Computed values

Calculations on an O atom (bonded to 3 In and 1 Ga; 3.09 Å from the defect) (the lower in shift of 2 such) at an O vacancy holding one H (charge +1; as H on metal; the missing O was bonded to 2 In and 1 Ga; nearest metals Ga at 1.9 Å, In at 2.1 Å, In at 2.7 Å, In at 3.3 Å and In at 3.5 Å) in a-In-Ga-O (cation ratio In:Ga = 2:1) with r2SCAN meta-GGA (remark: not checked against measurements; a learned potential made the glass; without the cell's charged background, about 0.2 eV higher per unit of positive charge; with the core hole its sign may differ) yield an initial-state O 1s binding-energy shift (relative to its element's mean in the defect-free film) of 0.18 eV and an initial-state O 1s binding-energy shift (relative to the same atom without the defect) of 0.04 eV.

Calculations on Pd at the coincidence interface of Mo(110) with bcc Ta(110) (substituting on the most compressed Mo site, one solute atom per 0.63 nm², matched at 9:8 surface cells, rotated by 19.5°, Ta strained by 1.1% and 1.1%) with r2SCAN meta-GGA (remark: not checked against measurements; an idealized interface, with no sites tried inside the Ta; an atom of the conductor has entered the other material) yield a segregation energy from a substitutional site in bulk Mo (negative if bound) of 0.25 eV.

With r²SCAN+rVV10, we obtain for a parallel-plate capacitor of wurtzite-type AlN(0001) with both Pt(111) plates grounded (8 cation planes thick, fcc Pt strained to fit the film, single domain, with 1/3 F added for each outermost cation at its top interface, polarized away from the top interface) (remark: not checked against measurements; an interface reacted) an out-of-plane electric field in the film (negative if it opposes the polarization) of 2.7 MV/cm.

With r²SCAN on HSE06 geometries, we obtain for substitutional boron on the gallium site complexed with substitutional lithium on the gallium site (B_Ga–Li_Ga) in GaN (charge -1, spin 1/2, about C1 symmetry, nucleus: Li with 3 N at 1.95 to 1.96 Å, part of the defect, 2.56 Å from the atom with the most spin) an isotropic ⁷Li hyperfine coupling a of -5.94 MHz, an axial ⁷Li hyperfine coupling b (A∥ = a + 2b) of 1.96 MHz, a quadrupole coupling eQVzz/h of ⁷Li of -0.41 MHz and a net spin on the atom (in its Voronoi cell) of 0.014 electrons.

Calculations on interstitial H in amorphous In-Si-Zn oxide (In:Si:Zn = 3:1:2) (145-atom sample no. 5) with DD-PBE0 (remark: a learned potential made the glass; the activation energy is too high, to judge by measurements on In-Ga-Zn oxides) yield a long-range migration barrier from the deepest site (charge +1) of 1.32 eV.

Calculations on substitutional hafnium on the silicon site complexed with substitutional nitrogen on the oxygen site (Hf_Si–N_O) in α-quartz SiO2 in P3221 (charge +2, spin 1/2, about C1 symmetry) with r²SCAN on HSE06 geometries yield a net spin on all the Hf atoms of 0.00 electrons, a net spin on all the N atoms of 0.60 electrons, a net spin on all the O atoms of 0.38 electrons and a net spin on all the Si atoms of 0.01 electrons.

Calculations on IrF/IrSi(011) (b < a < c setting, Si-terminated) with 5.1 F/nm² preadsorbed (1.57 nm² cell) with optB88-vdW//rev-vdW-DF2 (remark: the same calculation in rev-vdW-DF2 missed its lab check on clean surfaces; the surface itself rearranges) yield a formation energy (against Ir(s), HF(g) and H2(g)) of 0.78 eV and a change in adsorption energy from the clean surface (positive if weaker) of 0.32 eV.

With r²SCAN on HSE06 geometries, we obtain for substitutional zinc on the aluminum site complexed with a nitrogen monovacancy (Zn_Al–V_N) in AlN (charge -1, spin 1/2, about Cs symmetry, nucleus: Al with 3 N at 1.90 to 1.94 Å, 3.11 Å from the atom with the most spin, mean of 2 alike) (remark: the isotropic part lacks core polarization) an isotropic ²⁷Al hyperfine coupling a of 150 MHz and an axial ²⁷Al hyperfine coupling b (A∥ = a + 2b) of 16.2 MHz.

With HSE06 on r²SCAN geometries, we obtain for an O atom (neighbours In at 2.09 Å (which has 5 O), In at 2.16 Å (5 O), In at 2.23 Å (5 O), In at 2.25 Å (6 O); 2.48 Å from the defect) at an O vacancy holding one H (charge +1; as H on metal; the missing O was bonded to 3 In and 1 Zn; nearest metals Zn at 2.0 Å, In at 2.1 Å, In at 2.2 Å, In at 2.8 Å and In at 3.5 Å) in a-In-Zn-O (cation ratio In:Zn = 2:1) (remark: such values missed their lab check; a learned potential made the glass) a quadrupole coupling C_Q of ¹⁷O of -2.08 MHz and a field-gradient asymmetry η of 0.43.

Calculations on an isolated Hf⁰–Hg⁰ atom pair (lowest electronic state found, head-on collision, by centre-of-mass energy) with scalar-relativistic MP2 (remark: not checked against measurements; lacks spin-orbit coupling, which matters here) yield a distance of closest approach (at 1 eV) of 2.279 Å, a distance of closest approach (at 3 eV) of 2.087 Å, a distance of closest approach (at 10 eV) of 1.821 Å, a distance of closest approach (at 30 eV) of 1.547 Å, a distance of closest approach (at 100 eV) of 1.254 Å and a distance of closest approach (at 300 eV) of 1.009 Å.

Calculations on CdTe in F-43m (in shear on (001) along [100], other stresses relaxed) with RPBE yield a true shear stress (at 1.4% shear strain) of 0.25 GPa, a true shear stress (at 3.5% shear strain) of 0.62 GPa, a true shear stress (at 7% shear strain) of 1.22 GPa, a true shear stress (at 10.5% shear strain) of 1.84 GPa, a true shear stress (at 14% shear strain) of 2.43 GPa and a true shear stress (at 17.5% shear strain) of 3.01 GPa.

With PBEsol on r²SCAN geometries, we obtain for Ni on C's site in MoC in P-6m2 (remark: not checked against measurements) a solution energy (against bulk Ni and diamond) of 4.73 eV.

Calculations on an unsupported 1.17-nm-thick nanosheet with (111) faces, made of HfN in Fm-3m (9 atomic layers, both faces Hf-terminated) with RPBE on rescaled r²SCAN geometries (remark: functionals differ widely on its moments) yield a density of states at the Fermi level of 0.554 states/(eV atom).

Calculations on diffusion of the pair of substitutional P and a vacancy on Ni sites along the (011) twin boundary in MnP-type NiSi with RPBE (remark: not checked against measurements; the defect's lowest form includes an antisite, and might come apart) yield a segregation energy from the same defect in bulk NiSi (negative if bound) of -0.54 eV.

Calculations on an In atom (neighbours O at 2.10, 2.10, 2.20, 2.21, 2.26 and 2.34 Å; nearest metal Ga at 3.08 Å; 4.64 Å from the defect) at an O vacancy holding one H (charge 0; as H on metal; the missing O was bonded to 1 In and 2 Ga; nearest metals Ga at 1.7 Å, In at 2.1 Å, Ga at 2.4 Å, In at 3.0 Å and Ga at 3.6 Å) in amorphous In-Ga oxide (In:Ga = 1:2) with LAK on r²SCAN geometries (remark: not checked against measurements; a learned potential made the glass; it may ionize in a larger cell; the isotropic part lacks core polarization; this form is never the stable one in HSE06) yield an isotropic ¹¹⁵In hyperfine coupling of 77.0 MHz, a principal ¹¹⁵In hyperfine value (smallest in size) of 74.0 MHz, a principal ¹¹⁵In hyperfine value (middle in size) of 75.0 MHz and a principal ¹¹⁵In hyperfine value (largest in size) of 82.0 MHz.

Calculations on Be on Ni's site in Ni3Si in Pm-3m with r2SCAN meta-GGA (remark: not checked against measurements) yield a solution energy (against bulk Be and bulk Ni) of -0.28 eV.